Simulation summary

CH2CH2OH adsorbed on Rh(111) precovered with 2.5 Me-amd per nm², 1.57 nm² cell, Me-amd: N,N'-dimethylacetamidinate; rev-vdW-DF2 (remark: this method missed its lab check on clean surfaces; the clean surface's cell may differ in width); change in adsorption energy relative to the clean surface (positive = weaker binding): 0.13 eV